Q: What does transition-state theory on rev-vdW-DF2//r2SCAN+rVV10 give for the reaction pyridine → C5H5N(H)* (in which the surface's O-H bond parts, with what it took from the surface in brackets) on amorphous WO$_3$ with 4.1 OH/nm² (model of the native oxide on W) (supercell area 1.46 nm², p$_{gas}$ = 10 Pa) (remark: this method missed its lab check on sticking probabilities; no saddle was found; one patch of a glass that a learned potential made; the product can fall back, so it assumes a further step that takes 1 s)?
A: The log10 of the net turnover frequency in s⁻¹ at 150 °C, neglecting competing reactions is 1.5, the log10 of the net turnover frequency in s⁻¹ at 250 °C, neglecting competing reactions is -1.2, the log10 of the net turnover frequency in s⁻¹ at 350 °C, neglecting competing reactions is -3.0 and the log10 of the net turnover frequency in s⁻¹ at 450 °C, neglecting competing reactions is -4.3.

Task: estimate the LDA result for B-substituted wurtzite GaN (4.17% cation-site substitution) (ε = 0% (biaxial), (0001) film, Ga$_{46}$B$_2$N$_{48}$ SQS supercell, collective wurtzite-to-wurtzite inversion via the layered-hexagonal geometry) (remark: the same calculation in r2SCAN+rVV10 missed its lab check; real films switch at far lower fields).
Answer: theoretical intrinsic coercivity from the steepest slope of the polarization-reversal path, forward 44.0 MV/cm and homogeneous-switching coercive field from the path's steepest slope, backward 44.0 MV/cm